{"compound": "BiSe", "space_group": "No. 129", "experimental value": "BiSe (P-3m1): formation enthalpy -48.1 kJ/mol, or -0.249 eV/atom (298.15 K, direct synthesis calorimetry)", "method": "r²SCAN+rVV10", "heat of formation [eV per atom]": -0.2}
{"compound": "ScTaN2", "space_group": "No. 194", "method": "DFT (r2SCAN)", "D_calc [g/cm3]": 9.83, "cohesion energy [eV per atom]": 7.26, "density of states at the Fermi level [per eV per atom]": 0.007}
{"compound": "Na2Li4Br3Cl3", "space_group": "P1", "method": "TASK", "calculated difference between the minimum direct gap and the fundamental gap with the TASK functional [eV]": 0.00}
{"compound": "ICl", "space_group": "No. 63", "method": "hybrid DFT (HSE06)", "calculated direct gap E_g^dir [eV]": 2.46}